First-principles data

| formula | system | functional | remark | result |
|---|---|---|---|---|
| free-standing HfO$_{2}$ slab (parent phase: polar orthorhombic Pca21, orientation: (100), cation layers: 6) | polarization along c, NH substituted for O on both surfaces, 1 per surface per 25 Å² cell | PBEsol on r²SCAN+rVV10 geometries | not checked against measurements; sensitive to the arrangement of H | unsigned vacuum potential jump ΔV$_{vac}$ between opposite faces 0.00 eV |
| a free-standing (100) film of 6 cation layers cut from polar orthorhombic (Pca21) ZrO2 | polar axis c, with 4 H2O taken up on each face per 26 Å² cell | HSE06 on r²SCAN+rVV10 geometries | not checked against measurements; some molecules are loosely bound and turn easily; sensitive to the arrangement of H | unsigned vacuum potential jump ΔV$_{vac}$ between opposite faces 1.57 eV; Δ(E$_{vac}$ − E$_{VBM}$) relative to the bare film (bulk VBM, mean of the two faces) -1.28 eV |
| substrate-free Hf$_{0.5}$Zr$_{0.5}$O$_{2}$ film 8 cation layers thick, cut parallel to the (112) plane of the tetragonal P42/nmc crystal | Miller indices referred to a 3.6 × 3.6 × 5.2 Å cell, alternating Hf and Zr planes, 4 H$_{2}$O adsorbed per 37 Å² cell on each surface | LDA on r²SCAN+rVV10 geometries | not checked against measurements; it may have no barrier to the lower form; sensitive to the arrangement of H; only metastable | unsigned vacuum potential jump ΔV$_{vac}$ between opposite faces 0.00 eV |